DFT results

[r2SCAN] PdCl2, nanosheet: electron affinity χ = 5.52 eV
[HSE06] CaYAuSn [F-43m], (110) surface, 5.2 Å film: electron affinity χ = 2.88 eV